RPBE predicts that Re diffusion along the coincidence interface of Mo(001) with TiN(001) (coincidence-site match of 8:9 surface cells, θ = 45°, TiN strain -0.7%, -0.7%) (remark: the same calculation in r2SCAN missed its lab check; an idealized interface) has an excess energy of Re on a substitutional site over the most favorable Re configuration there of 0.00 eV, an energy difference between the substitutional Re–vacancy pair on Mo sites and the most stable state of Re there of 0.70 eV and an interstitial or interstitialcy Re defect energy, with the most stable Re state there as zero of 1.83 eV.